DFT results

crystal, symmetry, theory, shear modulus (VRH average) [GPa], Hill-averaged Young's modulus [GPa], elastic constant C11 [GPa], elastic constant C12 [GPa], elastic constant C13 [GPa], elastic constant C33 [GPa]
Sr3Zr2SnO9, P4/mmm, SevenNet-l3i5 (machine-learned potential), 86.40, 217.5, 303.5, 72.52, 74.13, 303.7